low-density a-InGaZnO4 (ρ = 4.75 g/cm³), In atom (bonded to 4 O; to 5 O without the defect; 3.37 Å from the defect) at an O vacancy holding two H (charge +2; as one H on metal and a hydroxyl; the missing O was bonded to 2 In and 1 Zn; nearest metals In at 2.0 Å, Zn at 2.5 Å, Zn at 2.8 Å, Zn at 3.7 Å and Ga at 4.0 Å)
functional: r²SCAN
remark: not checked against measurements; a learned potential made the glass; includes a lasting rearrangement of the glass; without the cell's charged background, about 0.2 eV higher per unit of positive charge; with the core hole its sign may differ
initial-state indium 1s core-electron binding energy minus its mean value in the film without defects: 0.48 eV
defect-induced initial-state shift in the In 1s binding energy of the same atom: 0.39 eV

SiI4 over a complete fcc-hollow H adlayer on Ru(0001), coverage 0.99 × 10¹⁴ cm⁻², molecular state
functional: r2SCAN+rVV10
remark: at best metastable, as a reacted form is lower in r2SCAN+rVV10
min. nonbonded d(I···Ru), I in adsorbate, Ru in surface: 4.13 Å
largest change in iodine-silicon bond length on adsorption: 0.003 Å